{"compound": "Ba3SiSe", "space_group": "P3m1", "method": "DFT (PBE)", "remark": "doubtful", "directionally averaged hole effective mass (harmonic mean) [m_0]": 0.687}
{"compound": "magnesium metagermanate (MgGeO3)", "space_group": "R32", "method": "PBEsol+D3(BJ)", "remark": "doubtful", "directionally averaged hole effective mass (harmonic mean) [m_0]": 2.516}